DFT results

According to DFT (PBE), monoclinic Cu6AsPS8 (Pm) has an E_mix (ref. Cu3PS4 and Cu3AsS4, both Pmn21) of 2.101 meV/atom.